Simulation summary

ZrTi₂Si₃O₁₂ [P1] / DFT-PBEsol / TiSiO₄–ZrSiO₄ mixing energy (P2 endmembers as reference): 0.888 meV per atom